{"compound": "Sc8Ru2Zn", "space_group": "Imm2", "system": "99Ru Mössbauer spectrum", "method": "r2SCAN", "chemical isomer shift of Ru relative to ruthenium metal [mm/s]": 0.17, "Ru Mössbauer quadrupole coupling constant e²qQ [mm/s]": 0.74, "principal EFG component V_zz at the Ru site [×10²¹ V/m²]": 9.51, "electric field gradient asymmetry η at the ruthenium nucleus": 0.56}
{"compound": "Br₆LiRu", "space_group": "C2/m", "system": "99Ru Mössbauer spectroscopy", "method": "r2SCAN+rVV10", "chemical isomer shift of Ru relative to ruthenium metal [mm/s]": -0.33, "Ru Mössbauer quadrupole coupling constant e²qQ [mm/s]": -0.22, "principal EFG component V_zz at the Ru site [×10²¹ V/m²]": -2.85, "electric field gradient asymmetry η at the ruthenium nucleus": 0.56}
{"compound": "Ba₂F₆ORu", "space_group": "Cc", "system": "99Ru Mössbauer spectroscopy", "method": "r2SCAN", "chemical isomer shift of Ru relative to ruthenium metal [mm/s]": -0.36, "Ru Mössbauer quadrupole coupling constant e²qQ [mm/s]": -0.24, "principal EFG component V_zz at the Ru site [×10²¹ V/m²]": -3.05, "electric field gradient asymmetry η at the ruthenium nucleus": 0.71}
{"compound": "RaRu2Xe5F22", "space_group": "Fmmm", "system": "99Ru Mössbauer spectrum", "method": "r2SCAN", "chemical isomer shift of Ru relative to ruthenium metal [mm/s]": 0.08, "Ru Mössbauer quadrupole coupling constant e²qQ [mm/s]": 0.21, "principal EFG component V_zz at the Ru site [×10²¹ V/m²]": 2.77, "electric field gradient asymmetry η at the ruthenium nucleus": 0.03}
{"compound": "Al₉Ru₂Sr", "space_group": "P6/mmm", "system": "99Ru Mössbauer spectroscopy", "method": "r2SCAN", "chemical isomer shift of Ru relative to ruthenium metal [mm/s]": -0.12, "Ru Mössbauer quadrupole coupling constant e²qQ [mm/s]": 0.33, "principal EFG component V_zz at the Ru site [×10²¹ V/m²]": 4.29, "electric field gradient asymmetry η at the ruthenium nucleus": 0.00}
{"compound": "NbRuV", "space_group": "P4/nmm", "system": "99Ru Mössbauer spectroscopy", "method": "r2SCAN", "chemical isomer shift of Ru relative to ruthenium metal [mm/s]": 0.13, "Ru Mössbauer quadrupole coupling constant e²qQ [mm/s]": 0.01, "principal EFG component V_zz at the Ru site [×10²¹ V/m²]": 0.101, "electric field gradient asymmetry η at the ruthenium nucleus": 0.00}
{"compound": "FePt₁₄Ru", "space_group": "Amm2", "system": "99Ru Mössbauer spectroscopy", "method": "r2SCAN", "chemical isomer shift of Ru relative to ruthenium metal [mm/s]": -0.37, "Ru Mössbauer quadrupole coupling constant e²qQ [mm/s]": -0.35, "principal EFG component V_zz at the Ru site [×10²¹ V/m²]": -4.47, "electric field gradient asymmetry η at the ruthenium nucleus": 0.46}
{"compound": "CuLa₂Ru", "space_group": "Fm3̄m", "system": "99Ru Mössbauer spectroscopy", "method": "r2SCAN", "chemical isomer shift of Ru relative to ruthenium metal [mm/s]": 0.13, "Ru Mössbauer quadrupole coupling constant e²qQ [mm/s]": 0.00}
{"compound": "RhSnRuO6", "space_group": "P42nm", "system": "99Ru Mössbauer spectrum", "method": "r2SCAN", "chemical isomer shift of Ru relative to ruthenium metal [mm/s]": -0.15, "Ru Mössbauer quadrupole coupling constant e²qQ [mm/s]": 1.28, "principal EFG component V_zz at the Ru site [×10²¹ V/m²]": 16.5, "electric field gradient asymmetry η at the ruthenium nucleus": 0.13}
{"compound": "Br₆CdRbRu", "space_group": "C2", "system": "99Ru Mössbauer spectroscopy", "method": "r2SCAN+rVV10", "chemical isomer shift of Ru relative to ruthenium metal [mm/s]": -0.69, "Ru Mössbauer quadrupole coupling constant e²qQ [mm/s]": 1.28, "principal EFG component V_zz at the Ru site [×10²¹ V/m²]": 16.5, "electric field gradient asymmetry η at the ruthenium nucleus": 0.22}
{"compound": "NiRuIr2", "space_group": "P4/mmm", "system": "99Ru Mössbauer spectrum", "method": "r2SCAN", "chemical isomer shift of Ru relative to ruthenium metal [mm/s]": -0.09, "Ru Mössbauer quadrupole coupling constant e²qQ [mm/s]": -0.09, "principal EFG component V_zz at the Ru site [×10²¹ V/m²]": -1.22, "electric field gradient asymmetry η at the ruthenium nucleus": 0.00}
{"compound": "Cl₈Li₂PbRu", "space_group": "P1̄", "system": "99Ru Mössbauer spectroscopy", "method": "r2SCAN+rVV10", "chemical isomer shift of Ru relative to ruthenium metal [mm/s]": -0.40, "Ru Mössbauer quadrupole coupling constant e²qQ [mm/s]": 1.19, "principal EFG component V_zz at the Ru site [×10²¹ V/m²]": 15.4, "electric field gradient asymmetry η at the ruthenium nucleus": 0.70}